{"formula": "MgLaRh4 intermetallic", "sg": "F-43m, no. 216", "case": "neutral Mg-on-La antisite defect (Mg_{La}), 24-atom cell", "xc": "DFT-r2SCAN", "mean outward shift of the defect site's first shell of neighbours [Å]": -0.114, "largest shift of a host atom [Å]": 0.206}